First-principles data

Task: estimate the DFT (r2SCAN) result for AuSc6S4 (#63).
Answer: EFG V_zz (Au) -19.0 ×10²¹ V/m², asymmetry parameter η of the Au EFG tensor 0.97, magnitude of the Au quadrupole coupling constant 252 MHz and highest Au NQR frequency 144 MHz

Q: What does r2SCAN+U give for tavorite iron fluorosulfate (#15)?
A: The per-axis rms displacement of Fe atoms from equilibrium at 0 K is 0.041 Å, the per-axis rms displacement of S atoms from equilibrium at 0 K is 0.040 Å, the per-axis rms displacement of O atoms from equilibrium at 0 K is 0.062 Å and the per-axis rms displacement of F atoms from equilibrium at 0 K is 0.063 Å.